a 0°-aligned WS2 bilayer undergoing interlayer slip from AbA-BcB to AbA-CaC stacking (stacking order: bottom → top, anions: uppercase) was studied in optB86b-vdW (remark: the same calculation in r2SCAN+rVV10 missed its lab check; sensitive to the choice of valence shells), where its width of a shear domain wall in the Frenkel–Kontorova model equals 4.32 nm.

a 0°-aligned MoS2 bilayer undergoing interlayer slip from AbA-BcB to AbA-CaC stacking (under 1 GPa of vertical compressive stress, atomic planes lettered upward, capitals mark anions) was studied in LDA (remark: the same calculation in r2SCAN+rVV10 missed its lab check), where its width of a shear domain wall in the Frenkel–Kontorova model equals 2.99 nm.